Computed values

- orthorhombic hafnium titanate (space group Pmn21, no. 31), under an applied pressure of 20 GPa: r2SCAN (remark: doubtful) electron effective mass 1.48 mₑ
- hexagonal ZrMoCS (space group P63mc, no. 186), ordered, space group P3m1, 100% unlike pairs: PBEsol DOS within ~0.4 eV of E_F 0.491 states/eV per atom, relative energy taking the P-6m2 atomic ordering with 100% unlike-species pairs as zero -6.239 meV/atom
- trigonal Ga3SbPAs (space group P3m1, no. 156): PET-OMAD-S+D3(BJ) (machine-learned potential) (remark: without LO-TO splitting) ω_max(Γ) 359 cm^-1
- cubic GaSb2 (space group Pa-3, no. 205): PBE atomic volume 27 Å³/atom
- elpasolite Cs2KInF6 (space group Fm-3m): PBE atomic volume 21 Å³/atom
- 21R-silicon carbide: LAK (remark: doubtful: it includes the strain energy of another functional's geometry) formation energy -0.3 eV atom⁻¹; vs measured: SiC (phase not stated): formation enthalpy = -0.338 eV/atom (298 K)
- zinc-blende GaSb (space group F-43m): HSE06 computed min. direct gap 0.708 eV; vs measured: band gap = 0.7 eV (ZnS type, 298 K)
- tetragonal Ba2TaSnO6 (space group P4/mmm, no. 123): SevenNet-0 (machine-learned potential) elastic stiffness c44 59.84 GPa
- orthorhombic Ge2SSe (space group Pmn21, no. 31), shear strain of +3.6% between the [100] and [001] directions: PBE (remark: doubtful: it includes the strain energy of another functional's geometry) strain energy 2.888 meV/atom
- trigonal Al4B4Sb5As3 (space group P3m1, no. 156): MACE-MPA-0 (machine-learned potential) wavenumber of the lowest-lying optical phonon at the Brillouin zone centre (negative if imaginary) 29.15 cm^-1
- monoclinic Pd3Ni5 (space group Pm, no. 6), (001) plane strained biaxially by +2.4%, remaining dimensions unchanged: MEAM (force field) strain energy 18.70 meV/atom, mean in-plane stress σ_∥ (positive = tensile) 9.163 GPa
- ZrTaC2 (space group Pmm2), -0.5% biaxial strain in the (010) plane: PBE atomic volume 12 Å³/atom